Q: What does PBEsol give for the point defect Br_Te in Cu3NiTe4 (P-43m) (1 in 16)?
A: The ΔE_sub is -0.62 eV.

Q: What does HSE06 give for Cl substituting for O (site 1 of 7) in Y3TaO7 (P-1) (1 in 28)?
A: The ΔE_sub is 3.64 eV.

Task: estimate the r2SCAN result for the point defect Co_Pt (4-fold site) in Sr2MnPt3Si4 (C222) (1 in 9) (remark: doubtful).
Answer: ΔE_sub 1.81 eV

Task: estimate the LDA result for Si substituting for P (next to 1 Al and 3 Ga) in Ga2AlBP4 (P3m1) (1 in 16) (remark: doubtful: it includes the strain energy of another functional's geometry).
Answer: ΔE_sub 1.74 eV

Q: What does MACE-MPA-0 (machine-learned potential) give for B substituting for Si in SnGe3Si2N8 (R-3m) (1 in 4)?
A: The ΔE_sub is 1.91 eV.

Q: What does r2SCAN+SOC give for the point defect Sn_Ga in Nb10Ga6C (P-31m) (1 in 12) (remark: doubtful: it includes the strain energy of another functional's geometry)?
A: The ΔE_sub is 0.64 eV.

Task: estimate the HSE06 result for the point defect Ga_Cd (next to 4 Te) in Cd2Zn3S2Te3 (Cm) (1 in 6).
Answer: ΔE_sub 0.98 eV

Q: What does PET-OMat-S (machine-learned potential) give for the point defect Ag_Au (next to 9 Au and 1 In) in Au5In (P4/mmm) (1 in 20)?
A: The ΔE_sub is -0.06 eV.